Computed values

Task: estimate the GAM result for rhombohedral ScCoH₆ in R3̄m (remark: doubtful: the gap is so narrow that the bands may be inverted).
Answer: hole mass (harmonic mean over directions) 0.170 m_e

Q: What does MS0 give for monoclinic BeCdGeS₂O₂ in C2?
A: The hole mass (harmonic mean over directions) is 0.750 m_e.

Q: What does PBEsol give for AgAl2S3I in Cm (remark: doubtful)?
A: The hole mass (harmonic mean over directions) is 1.032 m_e.

Q: What does HSE06 give for monoclinic Na₄AgF₄Br in Cm (remark: doubtful)?
A: The hole mass (harmonic mean over directions) is 2.664 m_e.

Task: estimate the LDA result for rhombohedral ordered Mg₀.₇₅Cd₀.₂₅O in R3̄m (remark: doubtful).
Answer: hole mass (harmonic mean over directions) 0.966 m_e

Q: What does r²SCAN+D3(BJ) give for monoclinic ordered IrBiSe₀.₅S₀.₅ in P2₁ (remark: doubtful)?
A: The hole mass (harmonic mean over directions) is 0.360 m_e.

Task: estimate the GLLB-SC result for Ba2ReH7 in Cm.
Answer: hole mass (harmonic mean over directions) 3.585 m_e

Q: What does r2SCAN give for Ba2Ca3Bi2O2 in P-4m2?
A: The hole mass (harmonic mean over directions) is 0.251 m_e and the highest zone-centre vibration of the computed cell is 427.6 cm⁻¹.

Task: estimate the TM result for hexagonal NaBrF₂ in P6₃/mmc.
Answer: hole mass (harmonic mean over directions) 1.288 m_e

Task: estimate the PBEsol result for trigonal B₂Al₂P₃As in P3m1.
Answer: hole mass (harmonic mean over directions) 0.361 m_e, shear modulus (Hill average) 68.44 GPa, Young's modulus (Hill average) 168.4 GPa, elastic constant C11 194.3 GPa and elastic constant C12 49.18 GPa

Q: What does SCAN+rVV10 give for cubic TaRuBi in F4̄3m?
A: The hole mass (harmonic mean over directions) is 0.613 m_e.

Q: What does HLE16 give for Ca4AsBiO in I4mm?
A: The hole mass (harmonic mean over directions) is 0.365 m_e.

Q: What does optB88-vdW give for trigonal Sr₃Ag₂Mg₂P₄ in P3̄m1?
A: The hole mass (harmonic mean over directions) is 0.138 m_e.

Q: What does r²SCAN+D3(BJ)-ATM give for cubic Ba₂GaTaO₆ in Fm3̄m (remark: doubtful)?
A: The hole mass (harmonic mean over directions) is 1.308 m_e.

Task: estimate the PBEsol result for rhombohedral Ag₃TeSe₃Br in R3m.
Answer: hole mass (harmonic mean over directions) 0.758 m_e, elastic constant C11 57.40 GPa, elastic constant C12 32.67 GPa, elastic constant C13 30.15 GPa, elastic constant C33 46.24 GPa and elastic constant C44 1.64 GPa

Task: estimate the PBEsol result for hexagonal InGaAlN₃ in P6₃mc.
Answer: hole mass (harmonic mean over directions) 0.593 m_e, shear modulus (Hill average) 83.09 GPa, Young's modulus (Hill average) 214.1 GPa, elastic constant C11 283.7 GPa and elastic constant C12 112.8 GPa

Task: estimate the r2SCAN result for tetragonal KNaSe in P4/nmm (remark: doubtful).
Answer: hole mass (harmonic mean over directions) 1.422 m_e

Q: What does LDA give for monoclinic ordered Al₂S₂Te₀.₅Se₀.₅ in Cm?
A: The hole mass (harmonic mean over directions) is 0.384 m_e and the highest zone-centre vibration of the computed cell is 486.0 cm⁻¹.

Task: estimate the PBEsol result for monoclinic AlGa₂P₂Sb in Cm (remark: doubtful).
Answer: hole mass (harmonic mean over directions) 0.184 m_e

Task: estimate the r²SCAN+SOC result for Mg2ZnCdTe4 in Pm.
Answer: hole mass (harmonic mean over directions) 0.338 m_e and energy of mixing from MgCdTe2 and MgZnTe2 in the Pmn21 structure 3.586 meV/atom

Task: estimate the PBEsol result for Sr2AlNbO6 in I4/m (remark: doubtful).
Answer: hole mass (harmonic mean over directions) 1.208 m_e

Task: estimate the LDA result for YHCl2 in P63/mmc.
Answer: hole mass (harmonic mean over directions) 1.503 m_e

Task: estimate the r2SCAN result for Ba2Ca2BiTe2Br in I4/mmm.
Answer: hole mass (harmonic mean over directions) 0.343 m_e and highest zone-centre vibration of the computed cell 145.8 cm⁻¹

Q: What does r²SCAN+D3(BJ) give for Lu3GaC2F4 in Cm (remark: doubtful)?
A: The hole mass (harmonic mean over directions) is 0.857 m_e.

Q: What does WC give for tetragonal Cs₂ZnCl₂Br₂ in I4/mmm (remark: doubtful)?
A: The hole mass (harmonic mean over directions) is 2.034 m_e.

Q: What does r2SCAN give for triclinic RbAlBr₆ in P1 (remark: doubtful)?
A: The hole mass (harmonic mean over directions) is 4.309 m_e.

Q: What does HSE12s give for tetragonal NaHgSbSe₄ in I4̄ (remark: doubtful)?
A: The hole mass (harmonic mean over directions) is 1.363 m_e.

Task: estimate the PBEsol result for orthorhombic ordered In₀.₅Al₀.₅P₀.₇₅Sb₀.₂₅ in Pmm2 (remark: doubtful).
Answer: hole mass (harmonic mean over directions) 0.314 m_e

Q: What does LDA give for ZnIn3PTeSe3 in P1?
A: The hole mass (harmonic mean over directions) is 0.169 m_e.

Q: What does MS-PBEl give for tetragonal ordered Ga₀.₂Al₀.₈As₀.₈Sb₀.₂ in I4̄m2?
A: The hole mass (harmonic mean over directions) is 0.229 m_e.

Task: estimate the PBEsol result for trigonal ordered K₀.₅Na₀.₅ZnAs in P3̄m1.
Answer: hole mass (harmonic mean over directions) 0.087 m_e, shear modulus (Hill average) 25.66 GPa, Young's modulus (Hill average) 62.72 GPa, elastic constant C11 120.5 GPa and elastic constant C12 37.81 GPa

Task: estimate the PBEsol result for monoclinic MgGe₄Se₅ in C2/m.
Answer: hole mass (harmonic mean over directions) 0.089 m_e, shear modulus (Hill average) 43.20 GPa, Young's modulus (Hill average) 106.2 GPa, Poisson's ratio (Hill average) 0.229 and longitudinal speed of sound in a polycrystal 4.728 km/s